## SrCa2Ga4 in Immm
r2SCAN meta-GGA results
volume per atom: 26.1 Å3/atom

## tetragonal perovskite SrHfO₃, (110) in-plane biaxial strain of -0.75%
optB88-vdW results
elastic strain energy: 1.865 meV atom⁻¹
average in-plane stress (tensile positive): -2.948 GPa

## Rb₂LaScS₄ in P3̄m1, keeping the Rb₂YScS₄ lattice
r2SCAN meta-GGA results
remark: without LO-TO splitting
maximum zone-center phonon frequency (no LO-TO splitting): 341 cm^-1

## Heusler TiFe₂Si
DFT (PBEsol) results
lowest optical phonon frequency at Γ (imaginary shown as negative): 300.7 cm^-1

## MgZnSi₂Sb₃P in P1, [001] axis strained uniaxially by -0.8%
HSE06 hybrid DFT results
theoretical bandgap energy: 1.23 eV

## Cu₂CaGeSe₄ in I4̄2m
OFR2 results
electron effective mass: 0.15 mₑ

## Rb₂KIrBr₆ in Fm3̄m
PET-OMAD-S (machine-learned potential) results
formation energy: -1.24 eV per atom

## CuHfN₂ in P3m1
DFT (PBEsol) results
Debye temperature derived from elastic moduli: 408.7 K